Calculated properties

slab model of the orthorhombic Pca21 HfO2 (100) surface (free-standing, 6 cation layers), polar c axis, 2 O adsorbed as peroxide per 25 Å² cell on each surface by HSE06 on r²SCAN+rVV10 geometries (remark: this method missed its lab check; the k-mesh can miss a band edge) → ionisation energy from the bulk band edge (mean of both faces) 10.00 eV
slab model of the orthorhombic Pca21 Hf0.5Zr0.5O2 (101) surface (free-standing, 8 cation layers), polar axis along c, alternating Hf and Zr planes, 3 H2O adsorbed per 37 Å² surface cell on each side by one-shot HSE06 on r²SCAN+rVV10 orbitals and geometries (remark: not checked against measurements; it may have no barrier to the lower form; sensitive to the arrangement of H; only metastable; the k-mesh can miss a band edge) → ionization potential (IP) on the positive-polarization side 4.60 eV, ionisation energy at the polarisation's negative face 7.46 eV, electron affinity (positive polarization face) 0.82 eV, depth of the conduction band minimum below the vacuum level of the negative polar face 3.67 eV, computed band gap (counting any surface states) 3.8 eV